| Compound | Space group | Method | CIE 1976 lightness | Colour parameter a* | b* value | CIE 1976 a,b chroma |
|---|---|---|---|---|---|---|
| ZrFeGa | Imma | DFT-r2SCAN | 77 | 0.00 | 4 | 4 |
| Bi5Cu4S10 | C2/m | DFT-r2SCAN | 69 | 0.00 | -3 | 3 |